Simulation summary

Task: estimate the r²SCAN+rVV10 with HSE06 band edges result for cubic MgAl2O4(110) on a cubic CoAl2O4(110) substrate.
Answer: valence band offset of MgAl2O4 with respect to CoAl2O4 -1.80 eV and conduction band offset of MgAl2O4 with respect to CoAl2O4 0.386 eV

Q: What does r²SCAN+rVV10 with HSE06 band edges give for cubic Rb2SnCl6(110) on a cubic BaSnO3(110) substrate?
A: The valence band offset of Rb2SnCl6 with respect to BaSnO3 is -1.12 eV and the conduction band offset of Rb2SnCl6 with respect to BaSnO3 is 0.0697 eV.

Q: What does r²SCAN+rVV10 with HSE06 band edges give for tetragonal Pb2ZrTiO6(110) [perovskite (100)] on a double perovskite Ca3WO6(001) substrate?
A: The valence band offset of Pb2ZrTiO6 with respect to Ca3WO6 is 1.27 eV.

Q: What does r²SCAN+rVV10 with HSE06 band edges give for rhombohedral LaAlO3(10-14) on a tetragonal Si3Ge(112) [diamond structure (110)] substrate?
A: The valence band offset of LaAlO3 with respect to Si3Ge is -4.69 eV and the conduction band offset of LaAlO3 with respect to Si3Ge is -0.268 eV.

Task: estimate the r²SCAN+rVV10 with HSE06 band edges result for cubic NaCl(100) on a cubic Xe(100) substrate.
Answer: valence band offset of NaCl with respect to Xe 0.512 eV and conduction band offset of NaCl with respect to Xe 0.228 eV

Q: What does r²SCAN+rVV10 with HSE06 band edges give for cubic MgAl2O4(111) on a rhombohedral Al4C3(0001) substrate?
A: The valence band offset of MgAl2O4 with respect to Al4C3 is -2.73 eV and the conduction band offset of MgAl2O4 with respect to Al4C3 is 2.40 eV.

Task: estimate the r²SCAN+rVV10 with HSE06 band edges result for tetragonal SrO2(001) on a rock-salt LiI(110) substrate.
Answer: valence band offset of SrO2 with respect to LiI -0.577 eV and conduction band offset of SrO2 with respect to LiI -0.837 eV

Task: estimate the r²SCAN+rVV10 with HSE06 band edges result for orthorhombic BaCl2(100) on a cubic AlAs(110) substrate.
Answer: valence band offset of BaCl2 with respect to AlAs -3.92 eV and conduction band offset of BaCl2 with respect to AlAs 0.354 eV